DFT results

compound; space group; functional; O quadrupolar coupling constant C_Q (absolute value) [MHz]; O NQR frequency ν_NQR (highest line) [MHz]
Pt2HfO6; P-31m; r²SCAN; 8.67; 2.57